First-principles data

At the r²SCAN with HSE06 band edges level, an indium-on-strontium antisite defect in monoclinic Sr2InNbO6 (P21/c) shows a transition level ε(+1/-1) measured from the VBM of 3.55 eV and a transition level ε(+1/-1) measured down from the CBM of 1.73 eV.

At the DFT (r2SCAN) level, a tetragonal Ca5Mg4Rh4(110) slab (I4/m) (terminated by Ca over Ca and Rh) shows an electron work function of 2.56 eV.